We ran r²SCAN on Pd<sub>2</sub>Yb (Fd-3m) and found that its calculated density is 11.55 g/cm3, its atomisation energy per atom is 4.20 eV atom⁻¹ and its electronic density of states at the Fermi level N(E<sub>F</sub>) is 1.54 per eV per atom.